DFT results

Ca2LaIr (Cmcm, no. 63)
functional: GGA-PBEsol
cell parameter a: 3.977 Å
lattice constant b: 12.82 Å
lattice parameter c: 9.443 Å
density: 5.676 g/cm³
mean NN distance: 2.872 Å

MgInBr3 (Pnma, no. 62)
functional: r²SCAN
calculated energy gap: 2.3 eV